When Mg_i in rutile germanium oxide (#136) (charge +2, no free-carrier scattering, 1e20 defects/cm³, averaged over directions) is calculated with HSE06 (partly with r²SCAN force constants) + T-matrix and Boltzmann transport (remark: the same calculation in r2SCAN missed its lab check on dopants that give free carriers; the defect's scattering is probably a little low), the reduction of the lattice thermal conductivity at 300 K is 36 % and the added thermal resistivity at 300 K is 11 m K/kW.